DFT results

Q: What does PBEsol give for Si: silicon with 1 C, 1 O and 1 H added, in charge state −1, structure 300c53?
A: The energy from the start is -0.70 eV.